{"formula": "Na3As-type Na₃Sb", "case": "(0001) facet, slab thickness = 4.8 Å", "xc": "SCAN", "remark": "doubtful: it includes the strain energy of another functional's geometry", "surface energy [J/m²]": 0.31}
{"formula": "HgSO₄", "sg": "Pmn2₁, #31", "case": "(100) facet, slab thickness = 13.1 Å", "xc": "r²SCAN", "surface energy [J/m²]": 0.39}
{"formula": "AlInN2", "sg": "P4/mmm", "case": "(110) surface, 8.8 Å film", "xc": "revPBE", "remark": "doubtful: it includes the strain energy of another functional's geometry", "surface energy [J/m²]": 0.30}
{"formula": "MgSb₂", "sg": "P2₁/m, #11", "case": "(010) facet, slab thickness = 8.1 Å", "xc": "optB88-vdW", "remark": "doubtful: it includes the strain energy of another functional's geometry", "surface energy [J/m²]": 0.28}
{"formula": "RuCoAl2", "sg": "P4/mmm", "case": "(110) surface, 8.2 Å film", "xc": "LDA", "remark": "doubtful: it includes the strain energy of another functional's geometry", "surface energy [J/m²]": 2.59}
{"formula": "TiSiGe", "sg": "Fdd2", "case": "(100) surface, 4.9 Å film", "xc": "PBEsol", "surface energy [J/m²]": 1.41}
{"formula": "Ni₆Co", "sg": "C2/m, #12", "case": "(100) facet, slab thickness = 9.9 Å", "xc": "PBEsol", "surface energy [J/m²]": 2.62}
{"formula": "α-cristobalite-like CO₂", "case": "(100) facet, slab thickness = 6.1 Å", "xc": "LDA", "remark": "doubtful: it includes the strain energy of another functional's geometry", "surface energy [J/m²]": 0.43}
{"formula": "rutile VO₂", "sg": "P4₂/mnm, #136", "case": "(100) facet, slab thickness = 6.9 Å", "xc": "r²SCAN", "remark": "doubtful: it includes the strain energy of another functional's geometry", "surface energy [J/m²]": 0.82}
{"formula": "Ru₉Nb₂Ta", "sg": "P-3m1, #164", "case": "(0001) facet, slab thickness = 6.7 Å", "xc": "SevenNet-0 (machine-learned potential)", "surface energy [J/m²]": 2.16}
{"formula": "Cr₂WSi₆", "sg": "C222, #21", "case": "(001) facet, slab thickness = 19.2 Å", "xc": "SevenNet-0 (machine-learned potential)", "surface energy [J/m²]": 1.45}
{"formula": "GaAl4Sb5", "sg": "Imm2", "case": "(100) surface, 8.7 Å film", "xc": "PBE", "remark": "doubtful: it includes the strain energy of another functional's geometry", "surface energy [J/m²]": 0.56}
{"formula": "θ-Al₂O₃", "case": "(100) facet, slab thickness = 11.6 Å", "xc": "r²SCAN", "surface energy [J/m²]": 0.80, "lab value": "Al2O3 (phase not stated): mean surface energy = 0.905 J/m² (polycrystal)"}
{"formula": "NiRu₂IrGe₂", "sg": "P-4m2, #115", "case": "(001) facet, slab thickness = 18.7 Å", "xc": "PBE", "surface energy [J/m²]": 1.50}
{"formula": "ilmenite-type TiZnO₃", "sg": "R-3, #148", "case": "(0001) facet, slab thickness = 9.2 Å", "xc": "PBEsol", "surface energy [J/m²]": 0.62}
{"formula": "Ga₂In₃P₂As₃", "sg": "R3m, #160", "case": "(11-20) facet, slab thickness = 4.1 Å", "xc": "PBEsol", "surface energy [J/m²]": 0.49}